First-principles data

r2SCAN meta-GGA run on KSrHfTaN4 in P4/nmm finished: bulk modulus B_0 = 96 GPa
r²SCAN+U run on chromium borate in No. 62 finished: elastic shear modulus = 107 GPa, elastic modulus (E) = 272 GPa
r²SCAN+rVV10 run on Be1 Te4 Zn3(2 3 0) surface in No. 31 finished: surface energy per unit area = 0.42 J/m²
r²SCAN+rVV10 run on IrIn31Sb32 in Cm finished: magnetic moment per atom = 0.00 Bohr magnetons per atom
r2SCAN meta-GGA run on Ba2 Mn1 Pd2(10-16) surface in No. 164 finished: surface energy per unit area = 0.42 J/m²
r2SCAN meta-GGA run on Nb4 Pb2 Ta19 in No. 123 finished: bulk modulus B_0 = 159 GPa
r²SCAN+rVV10 run on Al6 As2 Mg1 Ni1 O32 V6 in No. 146 finished: bulk modulus B_0 = 66 GPa
r²SCAN+rVV10 run on rock-salt CaO in Fm-3m, (100) surface, atoms: relaxed in HSE06, against: Si finished: ionisation energy I at the semilocal level = 4.42 eV, EA (semi-local DFT) = 0.26 eV; vs expt.: CaO (Fm-3m): electron affinity 0.8 eV (approximate)
r2SCAN meta-GGA run on B4 Cr5 in No. 71 finished: maximum on-site magnetic moment = 1.74 μ_B, magnetization = 0.06 T, unsigned degree of spin polarisation at E_F = 13 %
HSE06 hybrid DFT run on In3GaO6 in R-3 finished: calculated energy band gap = 3.00 eV
r²SCANh run on Cd1 Ge3 O24 P6 Sr2 in No. 15 finished: magnetic moment per atom = 0.00 Bohr magnetons per atom
DFT (PBEsol) run on In1 Nb1 O3 in No. 13 finished: magnetic moment per atom = 0.00 Bohr magnetons per atom
r2SCAN meta-GGA run on Ca1 Cu2 S4 Si1 in No. 121 finished: enthalpy of formation = -1.00 eV per atom
r2SCAN meta-GGA run on Ta4N5 in I4/m, (310) surface, slab: large finished: meta-GGA (r2SCAN) adsorption energy for *H = -0.09 eV
r2SCAN meta-GGA run on GdPaZr6O16 in P1 finished: crystal density = 6.67 g/cm³, decomposition energy ΔE_d (compound minus competing phases) = 44 meV/atom, E_coh = 7.50 eV per atom
r2SCAN meta-GGA run on Nb1 O3 Sr1 in No. 14 finished: magnetic moment per atom = 0.00 Bohr magnetons per atom